Formula, Space group, Case, Theory, Remark, Result
Hf2MoPd, P4/mmm, -, vdW-DF3-opt1, -, electronic DOS in a window of about ±0.2 eV centered on the Fermi energy 0.650 states/eV per atom; mean magnitude of the group velocity on the Fermi surface 4.079 10⁵ m/s
Sc3As2S, Immm, "biaxially strained by -3% in the (100) plane, cell otherwise fixed", MS0, "doubtful: the average over energy may be far from the value at the Fermi level itself, and can even change the other way", electronic DOS in a window of about ±0.2 eV centered on the Fermi energy 0.262 states/eV per atom
YRu2P2, I4/mmm, +2.25% shear deformation between [100] and [001], r²SCAN+SOC, -, electronic DOS in a window of about ±0.2 eV centered on the Fermi energy 0.357 states/eV per atom
TiPdGe, P-62m, +3.6% biaxial strain in the (0001) plane, r²SCAN, -, electronic DOS in a window of about ±0.2 eV centered on the Fermi energy 0.372 states/eV per atom; E_strained − E_unstrained 19.39 meV/atom; mean in-plane stress (negative in compression) 5.093 GPa
MgY2Rh, P4/mmm, -, HSE, -, electronic DOS in a window of about ±0.2 eV centered on the Fermi energy 0.718 states/eV per atom; G_Hill 25.10 GPa; VRH-averaged elastic modulus E 66.21 GPa; C11 112.7 GPa; C12 53.59 GPa; C13 48.42 GPa
Mg2InN, P63/mmc, -, HSE12s, -, electronic DOS in a window of about ±0.2 eV centered on the Fermi energy 0.194 states/eV per atom
MoIr, P4/mmm, -, MS2, -, electronic DOS in a window of about ±0.2 eV centered on the Fermi energy 0.498 states/eV per atom; mean magnitude of the group velocity on the Fermi surface 7.444 10⁵ m/s
Cu2CdPbS2Se2, C2, with the lattice vectors of Cu2CdGeS2Se2, MS-PBEl, -, electronic DOS in a window of about ±0.2 eV centered on the Fermi energy 0.111 states/eV per atom